Computed values

Formula, Symmetry, Theory, Calculated band gap [eV]
Ca2MgS3, P-3m1, evGW0@PBEsol, 4.5
Cu2BeGeSe2S2, #5, B1WC, 1.3